Simulation summary

compound & symmetry & system & theory & result \\
\hline
yttrium pyrosilicate & - & (110)-oriented film, ~11 Å thick & WC & electron affinity (EA) 2.10 eV \\
BiSbSe$_{2}$I$_{2}$ & P2$_{1}$/m, monoclinic & atomically thin sheet, 2-layer & PET-OMat-S+D3(BJ) (machine-learned potential) & cleaving energy 0.45 J/m² \\